DFT results

Experiment gives SrTiO3 (phase not stated) a size of the birefringence of 0.0024 (single crystal, fully 18O-substituted, approximate low-temperature maximum, under 1.40 kV/cm along [110], rotating analyzer). With DFT (PBE), we obtain for SrTiO3 (P4mm, no. 99) (remark: doubtful) a Δn (ne − no) of -0.101.